compound  symmetry  case  functional  remark  result
ZrIrGa5  P4/mmm, #123  point defect V_Ir^0, 28 atoms per supercell  DFT-r2SCAN  -  density of states within about 0.4 eV of the Fermi level 0.336 states/eV per atom
Zr2O  -  (010)-oriented film, approximately 8 Å thick  DFT-r2SCAN  -  work function 3.80 eV
SrCa5O6 (010)  C2/m, #12  thickness t = 10.3 Å  DFT-HSE06  -  electron affinity 1.18 eV
Cs2ReFBr5  I4mm, #107  point defect V_Br^0 (site 1 of 2), 36 atoms per supercell, pure elements as reference  MACE-MPA-0 (machine-learned potential)  not the ground state  formation energy 2.22 eV